We ran r2SCAN+rVV10 on a Br atom (in Br5Ta; bonded to Ta; accepting 2 H bonds from O; one of 5 alike) of reacted TaBr5 (turned into Br5HOTa (with OH from the slab, with no bond to the surface)) on hydroxylated α-Al2O3(0001), with 15.3 bridging OH per nm² (coverage 0.73 per nm²) (remark: other products may be lower) and found that its bond length Br-Ta is 2.55 Å, its shortest hydrogen-bond length from H to its acceptor (accepted from O) is 2.42 Å and its height above the adsorbate-free surface's top heavy atom is 3.0 Å.